Calculated properties

With HSE06-D3(BJ)//r²SCAN+rVV10, we obtain for the reaction nPrCOOH → C4H7O2* + H* (by O-H scission, opening one of the surface's Si-O bonds; nPrCOOH = butanoic acid) on methylated amorphous SiO2 with 2.8 × 10¹⁴ Si-CH3/cm² and 1.4 × 10¹⁴ OH/cm² (SiOCH model) (1.45 nm² periodic slab model) (remark: r2SCAN+rVV10 missed its lab check on barriers; one patch of a glass that a learned potential made; the slab may have a lower form) an activation energy E_a referenced to the adsorbed state of 1.71 eV and an E_TS − E(separated reactants) of 0.71 eV. With r²SCAN+rVV10, we obtain for the etch step (*Si)(*SiH)2SiH + H2(g) → (*Si)(*SiH)SiH2 + *SiH2 (H2 breaking the Si-Si chain bond) on Si(110) surface with each topmost Si atom bonded to one H atom (lateral cell size: 1.25 nm²) (remark: this method missed its lab check on barriers) a forward barrier from the adsorbed state of 2.88 eV, a relative TS energy (separated reactants = 0) of 2.85 eV and an E_a (reverse) of 2.03 eV. With rev-vdW-DF2//r²SCAN+rVV10, we obtain for the reaction SiMe3(NHSiMe3) → SiMe3* + NHSiMe3* (SiMe3(NHSiMe3) = hexamethyldisilazane) on a-HfO2 (6.7 OH/nm²) (1.19 nm² periodic slab model) (remark: r2SCAN+rVV10 missed its lab check on barriers; one patch of a glass that a learned potential made) an activation energy E_a referenced to the adsorbed state of 1.34 eV and an E_TS − E(separated reactants) of 0.41 eV. With HSE06-D3(BJ)//r²SCAN+rVV10 with a ωB97M-V cluster correction, we obtain for the etch step (*Ge)(*GeH)(*Si)Si(OH) + HF(g) → (*Ge)(*GeH)(*Si)SiF + H2O(g) (HF replacing OH) on (100)-oriented Si0.5Ge0.5 with every surface dimer passivated as Si–OH and Ge–H, on alternate sides of the dimer row (reactant geometry at Si: r(Si–O) = 1.66, r(Si–Si) = 2.36, r(Si–Ge) = 2.40 and 2.47 Å, scissile bond 1.66 Å, A_cell = 1.22 nm²) (remark: r2SCAN+rVV10 missed its lab check on barriers; one random arrangement of the alloy) a forward barrier from the adsorbed state of 1.17 eV, a relative TS energy (separated reactants = 0) of 0.55 eV and a reverse activation barrier with respect to the adsorbed final state of 1.25 eV. Calculations on the reaction N-WCl4* + NH3 → N-WCl3(NH2)* + HCl (co-reactant's ligand exchange; following N-H* + WCl5 → N-WCl4* + HCl; the grafted W is bonded to one N of the surface; one surface proton has also moved) on β-Si3N4(0001), surface coverage 6.0 NH2 nm⁻² and 6.0 NH nm⁻² (1.50 nm² simulation cell) with RPBE//r²SCAN+rVV10 (remark: r2SCAN+rVV10 missed its lab check on barriers) yield an E_a (relative to the adsorbed state) of 0.99 eV, a saddle-point energy relative to the separated reactants of 0.57 eV, a barrier for the back reaction out of an intermediate of 0.58 eV and an overall activation energy, largest rise from any state to a later one, with desorption included of 1.09 eV.